Computed values

At the WC level, a (0001) thin film of AlFe2 (thickness ≈ 10 Å, indexed as {111} in the underlying cubic cell, Co substituted for the outermost Fe) shows a D(E) averaged from about 0.2 eV below to about 0.2 eV above EF of 0.875 states/eV per atom, a spin polarisation of the electronic states near the Fermi level of -53.63 % and a largest atomic spin magnetic moment of 2.200 μB.

According to HISS, the (001) surface of yttrium(III) selenide (Y2Se3) in Fddd (d_slab = 12.1 Å) (remark: doubtful: it includes the strain energy of another functional's geometry) has a surface energy of 0.51 J/m².